DFT results

Q: What does LAK give for ZnAgPdSc in F-43m?
A: The theoretical energy gap is 0.0 eV.

Q: What does HSE06+D3(BJ) give for Nb$_{3}$TeSe$_{8}$ in C2/m?
A: The theoretical energy gap is 0.0 eV.

Task: estimate the HSE12s result for NiCo$_{3}$Rh$_{2}$ in C2/m (+2% uniaxial strain along [001], other dimensions held).
Answer: theoretical energy gap 0.0 eV

Task: estimate the HISS result for Pt$_{3}$NiCo$_{2}$Sc$_{6}$ in I4mm.
Answer: theoretical energy gap 0.0 eV